Formula	Symmetry	System	Theory	Remark	Result
Ta_Ti defect at a depth of 1.0 Å in Si-terminated C49-TiSi2(021)	-	axes a < c < b	rev-vdW-DF2	the real surface would probably be partly covered by its own adatoms	z(Ta) − z(top atoms of clean surface) -1.11 Å; shift of Ta from its lattice site 0.06 Å; nearest Ta–Si separation 2.59 Å; nearest Ta–Ti separation 3.24 Å; AIM atomic charge q_Ta 0.88 e; maximum host-atom displacement Δr_max 0.03 Å
α-alumina	R-3c	zinc–gallium complex (Zn(Al)–Ga(Al)), charge +1, spin 1, about C1 symmetry, nucleus: O with 2 Al at 1.85 to 1.94 Å, 1 Zn at 1.92 Å and 1 Ga at 2.08 Å, 2.86 Å from the atom with the most spin	PBEsol on HSE06 geometries	HSE06, which gave the structure, may spread the hole too far	isotropic ¹⁷O hyperfine constant A_iso -6.65 MHz; ¹⁷O anisotropic hfi parameter (A∥ − a)/2 -13.8 MHz; e²qQ/h for ¹⁷O -4.57 MHz; Voronoi atomic spin population ρ 0.170 electrons
Ru(0001), with a quarter layer of O in hcp hollows (2×2)	-	surface O atom (bonded to 3 Ru, and to In of the adsorbate; 0.1 Å above the adsorbate-free surface's top heavy atom) beside the adsorbed product of the step InMe3 → InMe2* + Me*, coverage 0.99 per nm²	RPBE ΔSCF on r²SCAN+rVV10 geometries	its lab check passed, but had no case like this; the product may have lower forms	BE(O 1s) relative to the Fermi edge with single-line experimental calibration 530.71 eV
O interstitial near the amorphous Al2O3/amorphous InGaZn4O7 interface	-	0.7 Å into the amorphous Al2O3 from interface 1, bonded to 1 Al + 3 Zn at charge +1, bonded to 1 Al + 1 Ga + 1 Zn at charge -2	HISS	one site in one model; shallow levels aren't counted; the defect moves or rebonds away from this site; its depth differs with its charge	stable charge state at the VBM of amorphous InGaZn4O7 1 e; thermodynamically stable charge state for E_F at the a-InGaZn4O7 CBM -2 e
monoclinic hafnium oxide	P21/c	vacancy–calcium complex (V(O)–Ca(Hf)), charge +1, spin 1/2, on the O site with 3 Hf at a mean 2.08 Å, about C1 symmetry, nucleus: Hf with 7 O at 2.04 to 2.23 Å, 2.23 Å from the atom with the most spin	r²SCAN on HSE06 geometries	this charge is never the stable one	Voronoi atomic spin population ρ -0.013 electrons
Al(C2H5)Cl2* → Al(C2H5)Cl* + Cl* on the Al-terminated NiAl(100) surface	-	-	harmonic transition-state theory on RPBE//rev-vdW-DF2	-	decadic logarithm of the forward rate coefficient in s⁻¹ at 200 °C 10.8; decadic logarithm of the forward rate coefficient in s⁻¹ at 300 °C 11.2; decadic logarithm of the forward rate coefficient in s⁻¹ at 400 °C 11.5; log₁₀(k_−1/s⁻¹), reverse step, per site with θ = 1 for each reacting adsorbate, T = 300 °C 10.5; log10 of the reactive sticking probability at 300 °C 0.0
HfCp(NMe2)3 adsorbed on bare GaAs(110)	-	coverage 0.74 per nm², intact	RPBE-D3//r²SCAN+rVV10	the same calculation in r2SCAN+rVV10 missed its lab check	adsorption energy, defined as E(adsorbate/surface) − E(surface) − E(free adsorbate) -1.04 eV
gas-phase dissociation LaCl3(PMe3)⁺ → LaCl3 + PMe3⁺	-	-	ωB97M-V//ωB97X-D3(BJ)	not checked against measurements	dissociation energy at 0 K 0.77 eV
(101) surface of α-cristobalite SiO2 with 4.9 Q³ silanols per nm²	-	reaction O-Zr(C5H5)(NMe2)2* + NH3 → O-Zr(NH2)(NMe2)2* + CpH (co-reactant's ligand exchange; following O-H* + ZrCp(NMe2)3 → O-Zr(C5H5)(NMe2)2* + HNMe2; the grafted Zr is bonded to one O of the surface), cell area 1.63 nm²	r²SCAN+rVV10	-	TS bond length of the new H-C bond 1.31 Å; TS bond length of the new Zr-N bond 2.18 Å; TS bond length of the scissile N-H bond 1.45 Å; Zr-C distance at the transition state (a bond that the reaction breaks, shortest of 5) 4.05 Å; Zr-C distance at the transition state (a bond that the reaction breaks, longest of 5) 4.36 Å; TS imaginary frequency (lower bound) 843 1/cm
(Be, Ge) co-doped layered hexagonal GaN with 4.17% Be and 4.17% Ge on the cation sites, layers held flat	-	zero pressure, one Ga44Be2Ge2N48 SQS	LDA	not checked against measurements	energy relative to the wurtzite phase 475.3 meV per formula unit
baddeleyite (zirconia)	-	sulfur-for-oxygen substitution (S(O)), charge +3, spin 1/2, on the O site with 3 Zr at a mean 2.09 Å, about C1 symmetry, nucleus: O with 4 Zr at 2.12 to 2.31 Å, 2.89 Å from the atom with the most spin	r²SCAN on HSE06 geometries	this charge is never the stable one; in a test radical the isotropic part was over 25% off the all-electron value	isotropic ¹⁷O hyperfine constant A_iso -6.91 MHz; ¹⁷O anisotropic hfi parameter (A∥ − a)/2 -4.04 MHz
amorphous oxide with a metal composition of In:Ga:Zn = 2:1:3	-	O atom (neighbours Zn at 1.91 Å (which has 4 O), Zn at 1.91 Å (4 O), In at 2.02 Å (5 O)), quenched structure 5, no defects, broadening of 1 eV, energy axis shifted so the ZnO peak matches experiment	r²SCAN with half a core hole	not checked against measurements; a learned potential made the glass	σ_peak (O K-edge absorption, 1st of 3 peaks) 0.97 Mb; σ_peak (O K-edge, 2nd of 3 peaks) 1.07 Mb; σ_peak (O K-edge XAS, peak 3 of 3) 0.53 Mb
hexagonal molybdenum monocarbide (MoC)	P-6m2	Y solute, element-rich limits at μ_i = μ_i(pure element) or where a vacancy formation energy reaches zero, other compounds neglected	PBEsol on r²SCAN geometries	the same calculation in r2SCAN missed its lab check	equilibrium activation energy for diffusion by the Mo vacancy mechanism, relative to its most stable site (Mo-rich limit) 8.71 eV; equilibrium E_a for Mo-vacancy-assisted diffusion from the ground-state site, C-rich 8.26 eV
orthorhombic dinickel silicide (Ni2Si)	Pnma	migration of the beryllium interstitial, b is the shortest and c the longest lattice vector	r2SCAN	-	Bader charge of Be in the lowest-energy configuration 1.57 e; μ(Be) in the lowest-energy state 0 Bohr magnetons; ground-state relaxation volume 11.7 Å³; d_min(Be-Ni) in the lowest-energy configuration 1.94 Å; d_min(Be-Si) in the lowest-energy configuration 2.30 Å
threefold-coordinated Si atom with one dangling bond and three Si neighbours, near the interface between HfO2 and Si(001)	-	0.6 Å into the Si from interface 1, the upper (001) face of Si against HfO2, total charge -1, reaction: Si-H + H in a bond of the channel → bare Si + H2	HSE06 + transition-state theory with a kT/h prefactor	one path at one site in one model; this method missed its lab check	log10(k_forward [s⁻¹]), ZPE included, at 125 °C 3.4; log10(k_forward [s⁻¹]), ZPE included, at 400 °C 7.5
In-Ga-O in the amorphous phase (In:Ga at. ratio 1:5)	-	O atom (bonded to 1 In and 2 Ga at 1.83 to 2.25 Å), pristine structure from quench run 6	LAK on r²SCAN geometries	such values missed their lab check; a learned potential made the glass	nuclear quadrupole coupling constant C_Q of ¹⁷O -4.74 MHz